DFT results

[DD-PBE0] hydrogen interstitial in low-density a-InGaZnO4 with a density of 5.53 g cm⁻³, 168-atom sample no. 4, Fermi level at the conduction band minimum, against ½H2 (remark: a learned potential made the glass; not checked against measurements; includes a lasting rearrangement of the glass): lowest formation energy over all sites for a hydroxyl next to two trapped electrons at charge -1 = -0.98 eV